A neutral copper-on-gallium antisite defect in Mg4CuGa (space group #15) (24-atom cell) was studied in GAM, where its density of states within about 0.4 eV of the Fermi level equals 0.380 states/eV per atom. Within r2SCAN, iron incorporated on the nickel sublattice in Y2IrNi (space group #123) (1 in 8) is found to have a density of states within about 0.4 eV of the Fermi level of 0.572 states/eV per atom, a spin polarisation near the Fermi level of -11.07 % and a largest spin moment on one atom of 2.246 μB. SrMg2Au4Al (space group #166) was studied in HSE12s, where its density of states within about 0.4 eV of the Fermi level equals 0.315 states/eV per atom. Bismuth incorporated on the selenium sublattice (site 1 of 2) in 3R-NbSe2 (1 in 32) was studied in r²SCAN+D3(BJ) (remark: doubtful: the cells may differ in a second way, such as a distortion that only some of them made, so their differences needn't come from the stated change), where its density of states within about 0.4 eV of the Fermi level equals 0.598 states/eV per atom. Within optB88-vdW, carbon incorporated on the germanium sublattice (next to 4 Ge, 2 Mo, 1 Si and 3 W) in WMo2Ge4Si2 (space group #42) (25% C) is found to have a density of states within about 0.4 eV of the Fermi level of 0.378 states/eV per atom. Within r2SCAN, a neutral zinc vacancy in La2ScZn (space group #99) (32-atom cell) is found to have a density of states within about 0.4 eV of the Fermi level of 1.248 states/eV per atom. Within vdW-DF-cx, Y4InS2 (space group #11) is found to have a density of states within about 0.4 eV of the Fermi level of 0.639 states/eV per atom. Within PBEsol, Au3In4 (space group #12) is found to have a density of states within about 0.4 eV of the Fermi level of 0.362 states/eV per atom. TiMo3Se2Te6 (space group #156) was studied in r²SCAN+SOC, where its density of states within about 0.4 eV of the Fermi level equals 0.237 states/eV per atom. Within PBEsol, a neutral Ga vacancy in InGaS2 (space group I4/mcm) (32-atom cell) is found to have a density of states within about 0.4 eV of the Fermi level of 0.324 states/eV per atom. A neutral C vacancy (next to 1 C) in YC2 (space group C2/m) (24-atom cell) was studied in TM, where its density of states within about 0.4 eV of the Fermi level equals 0.187 states/eV per atom. Within GAM, Ba4BiTeO (space group #11) is found to have a density of states within about 0.4 eV of the Fermi level of 0.686 states/eV per atom. Within PBEsol, neutral interstitial oxygen in GdNi2O4 (space group #88) (28-atom cell) is found to have a density of states within about 0.4 eV of the Fermi level of 0.612 states/eV per atom, a spin polarisation near the Fermi level of -38.92 %, a net spin moment of the cell of 32 μB and a largest spin moment on one atom of 6.855 μB. Ca3AuIn3SiGe (space group P-6) was studied in PBEsol, where its density of states within about 0.4 eV of the Fermi level equals 0.236 states/eV per atom and its energy of mixing from Ca3AuIn3Ge2 and Ca3AuIn3Si2 in the P-62m structure equals 0.212 meV/atom. A neutral zinc vacancy (site 3 of 3) in Rh3Zn2Al (space group #65) (36-atom cell) was studied in HSE06, where its density of states within about 0.4 eV of the Fermi level equals 0.317 states/eV per atom. Within r²SCAN+SOC, YNp3H8 (space group #221) is found to have a density of states within about 0.4 eV of the Fermi level of 0.466 states/eV per atom, a largest spin moment on one atom of 3.625 μB and a largest orbital moment on one atom, in size of 1.676 μB.